{"compound": "ZrFe4B", "space_group": "P6/mmm", "method": "DFT (r2SCAN)", "imaginary part of the interband dielectric function at 3 eV": 16, "imaginary part of the interband dielectric function at 5 eV": 8.4}
{"compound": "La3Ag4Si2", "space_group": "C2/m", "method": "DFT (r2SCAN)", "stiffness matrix element C11 [GPa]": 105, "stiffness matrix element C12 [GPa]": 57.5, "stiffness matrix element C13 [GPa]": 50.6, "stiffness matrix element C22 [GPa]": 143, "stiffness matrix element C23 [GPa]": 54.7, "stiffness matrix element C33 [GPa]": 111}
{"compound": "Ba2Ag3InAl4", "space_group": "P-4m2", "method": "DFT (r2SCAN)", "orbital-resolved DOS at EF for Ba 5d (eV⁻¹ per Ba atom)": 0.69, "orbital-resolved DOS at EF for Ag 4d (eV⁻¹ per Ag atom)": 0.066, "orbital-resolved DOS at EF for In 5s (eV⁻¹ per In atom)": 0.034, "orbital-resolved DOS at EF for In 5p (eV⁻¹ per In atom)": 0.26, "orbital-resolved DOS at EF for Al 3p (eV⁻¹ per Al atom)": 0.65}
{"compound": "AgSn2TeSe3", "space_group": "R-3m", "method": "r2SCAN+rVV10", "shortest Ag–Se bond length [angstrom]": 2.57, "shortest Sn–Se bond length [angstrom]": 2.78, "shortest Ag–Te bond length [angstrom]": 2.85}
{"compound": "Sc2Au2Ga", "space_group": "P4/mbm", "method": "DFT (r2SCAN)", "density of states at the Fermi level [per eV per atom]": 0.56}
{"compound": "PdCuGa6", "space_group": "C2/m", "method": "DFT (r2SCAN)", "density of states at the Fermi level [per eV per atom]": 0.32}
{"compound": "BiZr4Te3", "space_group": "Pmmn", "method": "r2SCAN+rVV10", "imaginary part of the interband dielectric function at 0.5 eV": 29, "imaginary part of the interband dielectric function at 0.75 eV": 23, "imaginary part of the interband dielectric function at 1 eV": 17, "imaginary part of the interband dielectric function at 1.25 eV": 21, "imaginary part of the interband dielectric function at 1.5 eV": 21, "imaginary part of the interband dielectric function at 2 eV": 18}
{"compound": "MnNi6In", "space_group": "P4/mmm", "method": "DFT (r2SCAN)", "shortest Mn–Ni bond length [angstrom]": 2.50, "Ni–Ni nearest-neighbor distance [angstrom]": 2.50, "shortest Ni–In bond length [angstrom]": 2.57}